DFT results

Ge2SbScSe5, sheet, +1% biaxial strain in its plane; WC; calculated band gap: 0.7 eV